crystal & symmetry & system & theory & remark & formation enthalpy [eV] \\
\hline
tetragonal Al$_3$AuLa$_2$Zn$_4$ & P$\bar{4}$m2, No. 115 & neutral La$_\text{Al}$ center (4-fold site), 30-atom cell, chemical potentials of the pure elements & r2SCAN+SOC & doubtful: it includes the strain energy of another functional's geometry & 1.0 \\
orthorhombic Hf$_2$MoSi$_2$Ta & Pmn2$_1$, No. 31 & neutral V$_\text{Si}$ center (next to 5 Hf, 1 Mo and 3 Ta), 24-atom cell, chemical potentials of the pure elements & r2SCAN+D3(BJ) & - & 4.5 \\
tetragonal Ba$_4$P$_2$S & I4$_1$/amd, No. 141 & neutral V$_\text{Ba}$ center, 28-atom cell, chemical potentials of the pure elements & DFT-r2SCAN & - & 4.6 \\
rhombohedral Au$_2$PdZn$_2$ & R$\bar{3}$m, No. 166 & neutral V$_\text{Pd}$ center, 35-atom cell, chemical potentials of the pure elements & DFT-r2SCAN & - & 1.1 \\